formula & symmetry & method & theoretical band gap [eV] \\
\hline
strontium yttrium iridium oxide (SrYIrO6) & P-31c & HSE06 & 0.45 \\
Fr2PCl7 & Fm-3m & HSE06 & 1.88 \\